formula	system	theory	remark	result
thermal ALD of ZrSi2 on Si-terminated ZrSi2(021) (axes c < a < b) from ZrCp2Cl2, then SiH4, then H2	doses: 10 Pa for 2 s then 100 Pa for 10 s then 100 Pa for 10 s, with 5 s purges	a mean-field microkinetic model on RPBE//rev-vdW-DF2 (worse than guessing on published processes)	this model missed its lab check; the model has no sink for the precursor's carbon, so any that stays limits growth; no growth of ZrSi2; that may be false, as this functional puts deposition too far uphill	net areal density of Si atoms added per cycle at 100 °C 0.00 atoms/nm²; net areal density of Zr atoms added per cycle at 100 °C 0.00 atoms/nm²; net areal density of Si atoms added per cycle at 200 °C 0.00 atoms/nm²; net areal density of Zr atoms added per cycle at 200 °C 0.00 atoms/nm²; net areal density of Si atoms added per cycle at 300 °C 0.0059 atoms/nm²; net areal density of Zr atoms added per cycle at 300 °C 0.00 atoms/nm²
thermal ALD of TiSi2 on Si-terminated C49-TiSi2(021) (axes a < c < b) from TiF4, then SiH3Cl	doses: 10 Pa for 2 s then 100 Pa for 10 s, with 5 s purges	a mean-field microkinetic model on optB88-vdW//rev-vdW-DF2 (worse than guessing on published processes)	this model missed its lab check; some by-products' volatility is assumed; saturation is unsure, as dense layers rebuild the surface; no growth of TiSi2; that may be false, as this functional puts deposition too far uphill; not yet steady	net areal density of Si atoms added per cycle at 100 °C 0.034 atoms/nm²; net areal density of Ti atoms added per cycle at 100 °C 0.017 atoms/nm²
thermal ALD cycle Ta(CH3O)5 → purge → Si2Cl6 → purge → H2 → purge for TaSi2 on the Si-terminated (10-12) surface of TaSi2	doses: 10 Pa for 2 s then 100 Pa for 10 s then 100 Pa for 10 s, with 5 s purges	a mean-field microkinetic model on optB88-vdW//rev-vdW-DF2 (worse than guessing on published processes)	this model missed its lab check; growth from the precursor alone may be false; the model has no sink for the precursor's carbon, so any that stays limits growth; saturation is unsure, as dense layers rebuild the surface; no growth of TaSi2, with solid SiO2 favoured; that may be false, as this functional puts deposition too far uphill; not yet steady	net areal density of Si atoms added per cycle at 400 °C -0.061 atoms/nm²; net areal density of Ta atoms added per cycle at 400 °C -0.031 atoms/nm²
thermal ALD of Ti5Si3 on Si/Ti-terminated Ti5Si3(0001) from TiCpCl3, then Si2H6	doses: 10 Pa for 2 s then 100 Pa for 10 s, with 5 s purges	a mean-field microkinetic model on rev-vdW-DF2 (worse than guessing on published processes)	this model missed its lab check; the model has no sink for the precursor's carbon, so any that stays limits growth; no growth of Ti5Si3; that may be false, as this functional puts deposition too far uphill; not yet steady	net areal density of Si atoms added per cycle at 200 °C 0.017 atoms/nm²; net areal density of Ti atoms added per cycle at 200 °C 0.0085 atoms/nm²
thermal ALD of NiSi on Ni/Si-terminated NiSi(111) from Ni(Me-amd)2, then SiH2Cl2	doses: 10 Pa for 2 s then 100 Pa for 10 s, with 5 s purges, Me-amd: N,N'-dimethylacetamidinate	a mean-field microkinetic model on RPBE//rev-vdW-DF2 (worse than guessing on published processes)	this model missed its lab check; growth from the precursor alone may be false; the precursor already loosens a ligand as it lands; the model has no sink for the precursor's carbon, so any that stays limits growth; unlimited, CVD-like growth from an endless supply of gas, off the film's composition, with solid C favoured	net areal density of Si atoms added per cycle at 300 °C 0.0067 atoms/nm²; net areal density of Si atoms added per cycle at 400 °C 0.00 atoms/nm²